{"formula": "HfGeSi4N8", "sg": "Pm, no. 6", "xc": "PBE", "electron effective mass [m₀]": 0.89}
{"formula": "tetragonal SrSi2(110) surface", "case": "film thickness 7.8 Å", "xc": "r2SCAN", "surface energy γ [J/m2]": 0.73}
{"formula": "ordered Sn0.75Si0.25O2", "sg": "Cmmm, no. 65", "case": "neutral vacancy on the Sn sublattice (V_Sn) (site 1 of 2), calculated in a cell of 24 atoms", "xc": "PBEsol", "remark": "doubtful: the moment doesn't fit the electron count, so bands are partly filled on this k-mesh", "total spin moment m_s of the cell [μ_B]": 2.392, "largest on-site spin moment [μ_B]": 0.595}
{"formula": "ordered Ga0.5Al0.5P0.5Sb0.5", "sg": "R3m, no. 160", "xc": "PBE", "remark": "doubtful: it includes the strain energy of another functional's geometry", "E_f [eV/atom]": -0.23}
{"formula": "TaWMo2S5Se3", "sg": "Pm, no. 6", "xc": "r2SCAN+rVV10", "remark": "doubtful: it includes the strain energy of another functional's geometry", "alloy formation enthalpy from the Pm parent compounds W2Mo2S5Se3 and Ta2Mo2S5Se3 [meV/atom]": 5.909}
{"formula": "ordered In0.5Al0.5Sb0.5As0.5", "sg": "P3m1, no. 156", "xc": "r2SCAN+rVV10", "calculated HOMO-LUMO gap [eV]": 0.000}
{"formula": "ordered ZnS0.5Se0.5", "sg": "P3m1, no. 156", "case": "neutral interstitial Zn (Zn_i), relative to the pure elements, supercell of 36 atoms", "xc": "r2SCAN+D3(BJ)", "formation enthalpy [eV]": 3.05}
{"formula": "chalcopyrite CuGaTe2", "sg": "I-42d, no. 122", "case": "neutral interstitial Li atom (Li_i), relative to the pure elements, supercell of 32 atoms", "xc": "PET-OMat-S+D3(BJ) (machine-learned potential)", "formation enthalpy [eV]": -0.62}